Computed values

Calculations on B_i in monoclinic hafnium(IV) oxide (total magnetization (μB): 0 for q = +1, 1 for q = 0) with HSE06 (remark: one charge is never the lowest (negative U); such values missed their lab check) yield a Franck–Condon shift d_FC in charge state +1, from the geometry of charge state 0 of 1.41 eV, a S (q = +1, from the q = 0 geometry) of 34, an accepting-mode phonon energy ħΩ for charge state +1, along the +1/0 configuration coordinate of 37 meV and an accepting-mode phonon energy ħΩ for charge state 0, along the +1/0 configuration coordinate of 35 meV.